With GGA-PBE, we obtain for Ta incorporated on the Ti sublattice in Ag2CdTiO4 (space group P-3m1, #164) (1 in every 4 substituted) (remark: doubtful) an electronic DOS in a window of about ±0.4 eV centered on the Fermi energy of 0.704 states/eV per atom. Calculations on the neutral P vacancy in Nb4CoP (space group P4/mcc, #124) (cell size N_atoms = 24) with r²SCAN yield an electronic DOS in a window of about ±0.4 eV centered on the Fermi energy of 0.928 states/eV per atom. With r²SCAN, we obtain for Mo an electronic DOS in a window of about ±0.4 eV centered on the Fermi energy of 0.598 states/eV per atom. With GGA-PBEsol, we obtain for Ni2CuAl3 (space group P4mm, #99) an electronic DOS in a window of about ±0.4 eV centered on the Fermi energy of 0.321 states/eV per atom. With GGA-PBEsol, we obtain for neutral interstitial Ga in Hf5Ga3 (space group P63/mcm, #193) (cell size N_atoms = 32) (remark: doubtful: the average over energy may be far from the value at the Fermi level itself, and can even change the other way) an electronic DOS in a window of about ±0.4 eV centered on the Fermi energy of 0.761 states/eV per atom. With DFT-LDA, we obtain for the neutral Se vacancy (site 1 of 4) in PtMo3Se8 (space group Pmm2, #25) (cell size N_atoms = 24) an electronic DOS in a window of about ±0.4 eV centered on the Fermi energy of 0.299 states/eV per atom. With rev-vdW-DF2, we obtain for In incorporated on the Pd sublattice (next to 6 Pd and 6 Pt) in Pt5Pd3 (space group P2/m, #10) (16.7% In substitution) (remark: doubtful) an electronic DOS in a window of about ±0.4 eV centered on the Fermi energy of 1.214 states/eV per atom. With r²SCAN, we obtain for N incorporated on the C sublattice (next to 5 Hf and 1 Ti) in Hf2TiC3 (space group I4/mmm, #139) (1 in every 15 substituted) an electronic DOS in a window of about ±0.4 eV centered on the Fermi energy of 0.141 states/eV per atom. Calculations on the WN(10-10) surface (space group P63mc, #186) (7.6 Å thick layer) with GGA-PBEsol yield an electronic DOS in a window of about ±0.4 eV centered on the Fermi energy of 0.597 states/eV per atom. Calculations on the neutral Ta vacancy (site 3 of 3) in TiTaAl2 (space group Amm2, #38) (cell size N_atoms = 24) with DFT-LDA yield an electronic DOS in a window of about ±0.4 eV centered on the Fermi energy of 0.729 states/eV per atom. With rSCAN, we obtain for ScAlAs2 (space group R-3m, #166) an electronic DOS in a window of about ±0.4 eV centered on the Fermi energy of 0.150 states/eV per atom. Calculations on Co incorporated on the Cu sublattice in Cu3Sn (space group P63/mmc, #194) (16.7% Co substitution) with GGA-PBEsol yield an electronic DOS in a window of about ±0.4 eV centered on the Fermi energy of 0.526 states/eV per atom and a spin polarisation in the vicinity of the Fermi level of -11.10 %. Calculations on the neutral Ge vacancy (next to 1 Ge and 3 Si) in Sn3Ge2Si (space group P3m1, #156) (cell size N_atoms = 24) with GGA-PBEsol yield an electronic DOS in a window of about ±0.4 eV centered on the Fermi energy of 0.302 states/eV per atom. Calculations on a neutral Cr-on-Ni antisite in Ti4CrFe2Ni (space group R3m) (32-atom cell) with GGA-PBE yield an electronic DOS in a window of about ±0.4 eV centered on the Fermi energy of 0.873 states/eV per atom, a spin polarisation in the vicinity of the Fermi level of -12.91 %, a net spin magnetization integrated over the cell of 2.924 μ_B and a highest spin moment of any atom of 1.458 μ_B. With AM05, we obtain for SnSi4C3Ge2 (space group Cm) an electronic DOS in a window of about ±0.4 eV centered on the Fermi energy of 0.194 states/eV per atom. Calculations on neutral H in an interstitial position in Mg2MnB6 (space group C2/m, #12) (cell size N_atoms = 27) with DFT-LDA yield an electronic DOS in a window of about ±0.4 eV centered on the Fermi energy of 0.285 states/eV per atom, a spin polarisation in the vicinity of the Fermi level of 6.55 %, a net spin magnetization integrated over the cell of 7.767 μ_B and a highest spin moment of any atom of 2.778 μ_B. Calculations on As incorporated on the Si sublattice (next to 6 Si, 5 Ti and 1 W) in WTi3Si2Ge2 (space group Pm, #6) (1 in every 8 substituted) with GGA-PBEsol yield an electronic DOS in a window of about ±0.4 eV centered on the Fermi energy of 0.605 states/eV per atom. Calculations on RuCo2NiSi8 (space group P4/mmm, #123) with r²SCAN yield an electronic DOS in a window of about ±0.4 eV centered on the Fermi energy of 0.333 states/eV per atom. With GGA-PBEsol, we obtain for Hf incorporated on the Nb sublattice in NbReSi (space group P-62m, #189) (11.1% Hf substitution) an electronic DOS in a window of about ±0.4 eV centered on the Fermi energy of 0.521 states/eV per atom. With GGA-PBE, we obtain for Hf3ZrCN3 (space group Cm, #8) an electronic DOS in a window of about ±0.4 eV centered on the Fermi energy of 0.268 states/eV per atom. With DFT-LDA, we obtain for Ta2GaAg5 (space group P-4m2, #115) an electronic DOS in a window of about ±0.4 eV centered on the Fermi energy of 0.555 states/eV per atom. With GGA-PBE, we obtain for the neutral Zr vacancy in CuZr2Sb3 (space group P-4m2, #115) (cell size N_atoms = 24) an electronic DOS in a window of about ±0.4 eV centered on the Fermi energy of 0.543 states/eV per atom. With GGA-PBEsol, we obtain for Nb incorporated on the Ti sublattice (next to 6 N) in Ti2HfCN2 (space group P3m1, #156) (25% Nb-doped, under +1% (0001) epitaxial strain) an electronic DOS in a window of about ±0.4 eV centered on the Fermi energy of 0.352 states/eV per atom. Calculations on Al incorporated on the Sn sublattice in CdSnSb2 (space group R3m, #160) (1 in every 7 substituted) with r²SCAN yield an electronic DOS in a window of about ±0.4 eV centered on the Fermi energy of 0.195 states/eV per atom.